DFT results

DFT-r2SCAN predicts that Ta2NbO8 (space group P-1) has a mean atomic volume of 13 Å^3/atom.